DFT results

At the HSE06 ΔSCF on r2SCAN+rVV10 geometries level, a Cl atom (in Cl3Hf; bonded to Hf, and to 2 Zn of the surface) of reacted HfCl4 (split into Cl3Hf (on F, O and Zn) and Cl (on Zn)) on fluorinated wurtzite ZnO(10-10), with 11.9 F per nm² (coverage 0.75 per nm²) (remark: not checked against measurements; the surface is metastable, as it has a lower form; other products may be lower) shows a Cl 2p3/2 CLS vs. Hf-bonded Cl in gas-phase HfCl4 of 0.01 eV.
According to transition-state theory on r2SCAN+rVV10, the reaction MoO2Cl2 → MoOCl2* + O* on bare cubic TaN(100), distorted (1.54 nm² cell, gas at 10 Pa) (remark: this method missed its lab check on sticking probabilities; a higher saddle may lie on the way; a structure isn't fully relaxed; its electronic state is in doubt; other bonds change too; the ideal slab's distortion is peculiar to this cell; the product can fall back, so it assumes a further step that takes 1 s; the product is barely a minimum; the saddle may be that of another motion; with estimated vibrations) has a log10(net TOF / s⁻¹) at 150 °C, without competing reactions of -15.4, a log10(net TOF / s⁻¹) at 250 °C, without competing reactions of -12.4, a log10(net TOF / s⁻¹) at 350 °C, without competing reactions of -10.3 and a log10(net TOF / s⁻¹) at 450 °C, without competing reactions of -8.8.
According to harmonic transition-state theory on rev-vdW-DF2, the bond scission of adsorbed Zn(C2H5)Cl that gives Zn(C2H5)* and Cl* on iridium (111) (remark: this method missed its lab check on barriers; a bond is so stretched that an adsorbate may be little more than its pieces) has a 200 °C forward rate constant, log10(k/s⁻¹) of 12.0, a 300 °C forward rate constant, log10(k/s⁻¹) of 12.0 and a 400 °C forward rate constant, log10(k/s⁻¹) of 12.1.
According to HSE06 on r2SCAN geometries, an In atom (neighbours O at 2.09, 2.10, 2.13, 2.21 and 2.21 Å; nearest metal In at 3.24 Å; 2.32 Å from the defect) at an O vacancy (charge +1; the missing O was bonded to 3 In and 1 Ga; nearest metals Ga at 1.8 Å, In at 2.3 Å, In at 2.4 Å, In at 3.2 Å and In at 3.7 Å) in amorphous In-Ga-O with In:Ga = 3:1 (remark: a learned potential made the glass; it may ionize in a larger cell; this form is never the stable one in HSE06) has a s-like net spin within the atom's PAW radius of 0.007 electrons, an on-site p spin magnetisation within the PAW radius of 0.006 electrons and a d component of the site-projected spin magnetisation (PAW sphere) of 0.004 electrons.
According to DFT-HSE06, Li at the Sn position (Li_Sn) in cassiterite (SnO2) (remark: the host's gap may be too narrow) has a charge-state transition level (2−/−) referenced to the VBM of 1.54 eV, a charge-state transition level (2−/−) under the CBM of 1.32 eV, a charge-state transition level (3−/2−) referenced to the VBM of 1.85 eV and a charge-state transition level (3−/2−) under the CBM of 1.01 eV.
According to DFT-r2SCAN, polar orthorhombic (Pca21) Hf0.5Zr0.5O2 with Ca on 6.25% of the cation sites and compensating vacancies on 3.12% of the O sites ((001) film at +2% biaxial strain, one quasi-random Hf15Zr15Ca2O62 cell) (remark: not checked against measurements) has an ε_r^S (static, mean) of 25.9, a static dielectric constant perpendicular to the film plane at constant strain of 27.7, an ε_∞ (mean) of 4.72, a static relative permittivity ε_r along the long axis a at constant strain of 21.7, a static dielectric constant along b at fixed strain of 28.2 and a static dielectric constant along the polar c axis at fixed strain of 27.7.
According to r2SCAN+rVV10//rev-vdW-DF2, cyclo-[C(C(C)(CH3))CHCHC(CH2)CHCH] on Ru(10-11) (remark: the same calculation in rev-vdW-DF2 missed its lab check) has a formation energy referenced to gas-phase CH4 and H2 of 7.65 eV.
At the RPBE on rescaled r2SCAN geometries level, the V_Ti–Cl complex in TiN (space group Fm-3m, cubic) (remark: not checked against measurements; the small cell strains the interstitial, raising its energy) shows a log₁₀(N_vac/N_host) for a trapped Cl fraction of 0.5 at T = 100 °C of -29.9, a log₁₀(N_vac/N_host) for a trapped Cl fraction of 0.5 at T = 400 °C of -16.6 and a log₁₀(N_vac/N_host) for a trapped Cl fraction of 0.5 at T = 800 °C of -10.3.
At the CCSD(T)//ωB97X-D3(BJ) level, the gas-phase dissociative electron attachment e⁻ + GeMe2(vinyl) → GeMe(vinyl)⁻ + CH3 (remark: not checked against measurements) shows a thermodynamic threshold energy at 0 K of 1.23 eV.
According to ωB97M-V//ωB97X-D3(BJ), the gas-phase conversion of WCl5 to W(SiH3)Cl4 via silylation by Si2H6 with release of SiH3Cl (remark: not checked against measurements; strong spin-orbit coupling is left out) has an enthalpy of activation at 298 K (doublet pathway, from separated reactants) of 113.1 kJ/mol.
At the DFT-r2SCAN level, the coincidence interface of Rh(111) with TiN(001) (matched at 16:11 surface cells, rotated by 4.3°, TiN strained by 2.4% and -0.8%) (remark: this method missed its lab check; an idealized interface) shows a work of adhesion of the interface of 2.17 J m-2.
According to DFT-r2SCAN, interstitial Au in beta-Si3N4 (space group P63/m) (in the lowest form on its migration path) (remark: not checked against measurements) has a relaxation volume in charge state +1 with the Fermi level at the valence band maximum of 4.9 Å^3 and an Ω_rel for q = +1 with E_F at the conduction-band minimum of 7.2 Å^3.